Within PBEsol, the trigonal MgCdTe$_2$ (11-20) surface [P3m1] (6.9-Å-thick slab) is found to have an IP of 5.63 eV.
Within PBEsol, the (11-20) surface of InGaAs2 [P3m1] (8.3 Å film) is found to have an IP of 5.14 eV.
the trigonal Mg$_3$STe$_2$ (11-20) surface [P3m1] (8.7-Å-thick slab) was studied in HSE06@PBE, where its IP equals 6.29 eV.
A sheet of monoclinic WMo$_2$S$_3$Se$_3$ [Cm] (N = 2 layers) was studied in PBE+D3(BJ) (remark: doubtful), where its IP equals 4.87 eV.
Within r²SCAN+D3(BJ), a sheet of Ga6TeSe5 [Cm] (2 layers) (remark: doubtful) is found to have an IP of 5.42 eV.
the rhombohedral GeSi$_3$ (11-20) surface [R3m] (5.8 Å thick hydrogen-passivated film) was studied in PBEsol, where its IP equals 4.75 eV.
Within HSE06, the (010) face of orthorhombic AlNbO$_4$ (aluminum orthoniobate) [Pbcn] (11.3-Å-thick slab) is found to have an IP of 7.91 eV.
Within r²SCAN+rVV10+SOC, a sheet of monoclinic SnPtS$_4$ [P2/m] (N = 3 layers) is found to have an IP of 6.24 eV.